Simulation summary

Compound, Space group, Method, Result
NiCo2Te6, P-31m, r²SCAN+rVV10, Co quadrupolar coupling magnitude 20.6 MHz; highest pure quadrupole resonance frequency of cobalt 4.42 MHz; main component Vzz of the EFG tensor at Te 12.4 ×10²¹ V/m²; quadrupole asymmetry parameter for tellurium 0.25
La4SbTe2S, "P2/m, no. 10", r²SCAN+rVV10, S quadrupolar coupling magnitude 1.01 MHz; highest pure quadrupole resonance frequency of sulfur 0.507 MHz
Eu(NH3)2Cl2, "C2/m, no. 12", r²SCAN+rVV10, N quadrupolar coupling magnitude 3.51 MHz; highest pure quadrupole resonance frequency of nitrogen 2.67 MHz; main component Vzz of the EFG tensor at Cl -1.78 ×10²¹ V/m²; quadrupole asymmetry parameter for chlorine 0.27; Cl quadrupolar coupling magnitude 3.51 MHz; highest pure quadrupole resonance frequency of chlorine 1.78 MHz
MgZn2Ga5, "Immm, no. 71", r2SCAN, Zn quadrupolar coupling magnitude 8.31 MHz; highest pure quadrupole resonance frequency of zinc 2.29 MHz